Computed values

With r²SCAN+D3(BJ), we obtain for Mn_In (site 2 of 2) in diindium pentatelluride [P1] (1 in 8) a net spin moment of the cell of 4 μB and a largest spin moment on one atom of 4.202 μB. Calculations on S_P (next to 2 Pd and 2 Si) in P3PdSi2 [Imm2] (1 in 15) with PBEsol yield a substitution energy of 0.1 eV. With r²SCAN, we obtain for C2GeSi2 [Cm] a density of 4.128 g/cm³, a mean distance to the nearest neighbour of 1.949 Å, a lattice constant a of 17.15 Å, a lattice constant b of 3.198 Å, a lattice constant c of 4.654 Å and a β of the conventional cell of 105.6 °. With HSE06, we obtain for BCaNRu(100) surface [P4/nmm] (3.6 Å film) a calculated band gap of 0.0 eV. With r²SCAN, we obtain for HgS3Sn2(100) surface [I4/mmm] (3.9 Å film) a mean distance to the nearest neighbour of 2.446 Å, a distance between the film's outermost nuclei of 4.347 Å and a shortest distance between two atoms of 2.372 Å. Calculations on Pd2Sc3(110) surface [P4/mmm] (4.6 Å film) with HSE06 yield a calculated band gap of 0.0 eV. With HISS, we obtain for the (11-20) surface of InSiO3 [P-31m] (7.1 Å film) an electron affinity of 4.0 eV. Calculations on hexagonal-diamond germanium with PBEsol yield a density of states within about 0.4 eV of the Fermi level of 0.070 states/eV per atom. With r²SCAN, we obtain for luberoite (Pt5Se4) a density of states within about 0.4 eV of the Fermi level of 0.307 states/eV per atom. With HSEsol, we obtain for a film with its surfaces parallel to the (11-20) planes of BeP2Rb4 (about 9 Å thick (on the ordered crystal's own axes), with Sn for the outermost Be) an ionization potential of 2.9 eV. Calculations on neutral Ga_Si (5-fold site) in GaIr4La2Si3 [P-4m2] (30-atom cell, from the pure elements) with PBEsol yield a formation energy of 1.0 eV. With r²SCAN+SOC, we obtain for Zr substituting for W (11-fold site) in WAl4 [Cm] (1 in 9) a density of states within about 0.4 eV of the Fermi level of 0.287 states/eV per atom. In experiments on undoped CuInS2 (chalcopyrite, I-42d), the band gap is 1.53 eV (300 K). Calculations on B_In in chalcopyrite copper indium sulfide [I-42d] (1 in 8) with r²SCANh yield a calculated widest gap near the Fermi level of 1.332 eV and a calculated gap between filled and empty levels of 1.332 eV. Experimentally, bulk HfO2 (monoclinic, P21/c) has a band gap of 5.7 eV. With LDA, we obtain for the (110) surface of HfO2 [C2/m] (8.9 Å film) a calculated band gap of 4.4 eV. With LDA, we obtain for Pb3ZnSTe3 [Amm2] a hole mass (harmonic mean over directions) of 0.162 m_e. Calculations on Cu_Mg in Mg2N2Sr [P4mm] (25% Cu) with PBEsol yield a net spin moment of the cell of 1 μB and a largest spin moment on one atom of 0.306 μB. With PET-OMat-S (machine-learned potential), we obtain for Al3In2PdY3 [P-62m] (remark: without LO-TO splitting) a highest zone-center phonon of 292 cm-1. Calculations on a neutral Si vacancy (site 5 of 6) in Si8CGe7 [Cm] (32-atom cell, from the pure elements) with PBEsol yield a formation energy of 2.0 eV. With HSE06, we obtain for Co2Rh7(0001) surface [P-31m] (12.8 Å film) (remark: not the ground state; doubtful: it includes the strain energy of another functional's geometry) a surface energy of 1.4 J/m2. Calculations on C substituting for N in Zr2VPdN [P4/mmm] (1 in 6) with BEEF-vdW (remark: doubtful: it includes the strain energy of another functional's geometry) yield a substitution energy of 1.7 eV. Calculations on AlAsIn4P4(100) surface [I-4m2] (6.2 Å film) with optPBE-vdW yield an ionization potential of 5.2 eV. With r²SCAN, we obtain for AlAs5BGa3(010) surface [Cm] (5.8 Å film) an ionization potential of 5.3 eV. Calculations on Mn substituting for Ru in NaBa3Ru2O9 [P63/mmc] (1 in 4) with HSE06 (remark: not the ground state; doubtful: it includes the strain energy of another functional's geometry) yield a substitution energy of -0.4 eV. Calculations on CuNiRhZn(110) surface [F-43m] (10.2 Å film) with HSE06 (remark: doubtful: it includes the strain energy of another functional's geometry) yield a surface energy of 1.7 J/m2. With HSE06, we obtain for the (010) surface of SrAg2GaSn [Imm2] (9.0 Å film) a density of states within about 0.2 eV of the Fermi level of 0.465 states/eV per atom. Calculations on Ni4ZnO5 [Immm] with PBEsol+DMFT (remark: not the ground state) yield a largest lasting moment of a d shell in the paramagnet of 1.889 μB and a largest instantaneous moment of a d shell of 1.916 μB. With PBEsol, we obtain for C12Mg7Na [C2/m] (close pair) (remark: doubtful) a net spin moment of the cell of 0.443 μB, a largest spin moment on one atom of 0.022 μB and an interaction energy of the pair (negative for attraction) of -0.038 eV. Calculations on CrLa3O [Pm-3m] with PBEsol yield a volume of 24 Å³/atom. With r²SCAN, we obtain for an Ir substitutional on Bi in MgBi2O6 [P42/mnm] (1 in every 8 substituted) a lattice constant a of 4.808 Å, a lattice constant c of 9.733 Å, a mean distance from the doped site to its 6 nearest neighbours of 1.959 Å and a change in volume per atom of -1.714 %. With WC, we obtain for CoFe3Pt4 [P4/mmm] a magnetic moment of 1.5 μB/atom. With LDA, we obtain for P_S (next to 3 Hg and 1 Zn) in HgS3TeZn3 [P3m1] (1 in 12) (remark: doubtful) a net spin moment of the cell of 0.499 μB and a largest spin moment on one atom of 0.082 μB. With PBEsol, we obtain for Ga4ScTi2(101) surface [I4/mmm] (12.5 Å film) a density of states within about 0.2 eV of the Fermi level of 0.910 states/eV per atom.